Within DFT-HSE06, the Cl_O–Zn_Cu complex in cuprite (Cu2O) (remark: the host may rearrange around Cl_O–Zn_Cu(-1)) is found to have a magnetic moment (q = -1) of 1 μB.

Within DD-RSH-CAM, the Vac_O defect in Mg6ZrO8 in No. 225 (reduced coordinates (0.24, 0, 0), position 24e) (remark: The perfect crystal gains by a distortion that a defect or a carrier set off in another calculation, so it is probably unstable at 0 K, and these numbers are for the undistorted form) is found to have a double donor level (+2/+1) above E_v of 4.15 eV, a double donor level (+2/+1) below E_c of 3.98 eV, a donor level (+1/0) above E_v of 5.32 eV, a donor level (+1/0) below E_c of 2.81 eV, an acceptor level (0/-1) above E_v of 7.20 eV and an acceptor level (0/-1) below E_c of 0.93 eV.

The (11-1) surface of Cu2ZnSiSe3S in Cm (ending in Se over Si, from the bulk band edges) was studied in DFT-r2SCAN, where its ionization energy equals 5.51 eV.

Within DFT-r2SCAN, the NiAs-type RhBi(0001) surface (outermost layer half a layer of Rh, subsurface Bi) is found to have an E_vac − E_F of 3.90 eV.

Within DFT-r2SCAN, the HfMnSi(101) surface in No. 62 (outermost layer HfSi, subsurface Hf) is found to have a surface energy of 2.37 J/m2.

The Be_Ga–Si_As complex in ZB GaAs was studied in DFT-HSE06, where its acceptor level (0/-1) above E_v equals 0.12 eV, its acceptor level (0/-1) below E_c equals 1.23 eV, its double acceptor level (-1/-2) above E_v equals 0.39 eV and its double acceptor level (-1/-2) below E_c equals 0.96 eV.

The (100) surface of Sc2HfAlC in P4/mmm (ending in ScHfC over ScAl and, on the other side, ending in ScAl over ScHfC) was studied in DFT-r2SCAN, where its averaged surface energy E_surf equals 1.61 J/m2 and its average isotropic surface stress (positive = tensile) equals 1.4 N/m.

The (10-11) surface of Y5Si3 in P63/mcm (ending in half a plane of Y over Si, Y, YSi, Y, Si and 2 Y) was studied in DFT-r2SCAN, where its surface energy equals 1.39 J/m2.

Substitutional magnesium on the samarium site in tetragonal K1 Na1 O5 Sm1 Ta1 in P4/nmm, tetragonal was studied in r2SCAN with HSE06 band edges (remark: further charges may be stable; 4f levels left out), where its transition level (+1/-1) above E_v equals 1.03 eV and its transition level (+1/-1) below E_c equals 4.05 eV.

Within DFT-r2SCAN, the SrBi2O6(10-12) surface in No. 193 (outermost layer O, subsurface O and Bi) is found to have an O surface-atom displacement along the outward normal, referenced to the slab center of -0.05 Å.

the GdH3(10-10) surface in No. 165 (outermost layer GdH3, subsurface H, from the bulk band edges) was studied in DFT-HSE06, where its ionization energy equals 2.80 eV.

The Sc_Mg defect in Rb4Mg3H10 in No. 64 (8f (0, 0.12, 0.84)) was studied in r2SCAN with HSE06 band edges, where its no. of unpaired e⁻ (charge +1) equals 0.00, its no. of unpaired e⁻ (charge 0) equals 1 and its no. of unpaired e⁻ (charge -1) equals 2.

the K2MnS2(010) surface in No. 72 (outermost layer K, subsurface S) was studied in r2SCAN+rVV10, where its K surface-atom displacement along the outward normal, referenced to the slab center equals -0.01 Å.

A random mixed crystal of Pb0.75Mn0.25S in No. 225 was studied in r2SCAN+rVV10, where its mean first-shell distance R for Pb–S pairs equals 2.96 Å and its mean first-shell distance R for Mn–S pairs equals 2.71 Å.

Within DFT-r2SCAN, the Nb2Rh2GaSb(001) surface in No. 122 (outermost layer 2 Rh, subsurface Nb2GaSb and, on the other side, outermost layer Nb2GaSb, subsurface 2 Rh) is found to have an averaged surface energy E_surf of 2.21 J/m2 and an average isotropic surface stress (positive = tensile) of 1.9 N/m.

Within DFT-r2SCAN, the perovskite YRuO3(010) surface (outermost layer YO, subsurface O, from the bulk band edges) is found to have a conduction band minimum below the vacuum level of 2.63 eV.

the Bi5Ga3Cl12(0001) surface in No. 167 (outermost layer Bi, subsurface 3 Cl) was studied in r2SCAN+rVV10, where its direction-averaged surface stress (tensile positive) equals 0.3 N/m.

Within r2SCAN with HSE06 band edges, the Sr_i defect in SrCaF4 in No. 166 (remark: further charges may be stable) is found to have a double donor level (+2/+1) above E_v of 7.92 eV, a double donor level (+2/+1) below E_c of 1.12 eV, a donor level (+1/0) above E_v of 8.44 eV and a donor level (+1/0) below E_c of 0.60 eV.

Within DFT-r2SCAN, the Ru2FeAl(111) surface in No. 225 (outermost layer half a layer of Al, subsurface Ru) is found to have an atom-projected moment m of the Fe atoms closest to the surface of 3.18 μB.

B on Si's site next to P on Si's site in Si2N2O in Cmc21 was studied in PBE0, where its E_bind ((B_Si–P_Si)⁺¹ from B_Si⁰ + P_Si⁺¹, energy cost of separating the pair) equals 0.24 eV, its E_bind ((B_Si–P_Si)⁰ from B_Si⁻¹ + P_Si⁺¹, energy cost of separating the pair) equals 1.07 eV and its E_bind ((B_Si–P_Si)⁻² from B_Si⁻¹ + P_Si⁻¹, energy cost of separating the pair) equals -0.13 eV.

The Li_Mg defect in Mg2HgCdSe4 in No. 121 was studied in r2SCAN+rVV10 with HSE06 band edges, where its no. of unpaired e⁻ (charge +1) equals 0.00, its no. of unpaired e⁻ (charge 0) equals 1 and its no. of unpaired e⁻ (charge -1) equals 0.00.

The (100) surface of Ca3AlP3 in Pnma (ending in P over Ca, from the bulk band edges) was studied in DFT-HSE06, where its conduction band minimum below the vacuum level equals 2.22 eV.

the Sr2NbMoO6(11-1) surface in No. 12 (outermost layer Sr2O2, subsurface O, from the bulk band edges) was studied in DFT-HSE06, where its ionization energy equals 2.21 eV.

The Vac_Nd defect in LiTlNd2Mo4O16 in No. 15 was studied in DFT-HSE06 (remark: 4f levels left out), where its triple acceptor level (-2/-3) above E_v equals 1.26 eV and its triple acceptor level (-2/-3) below E_c equals 2.55 eV.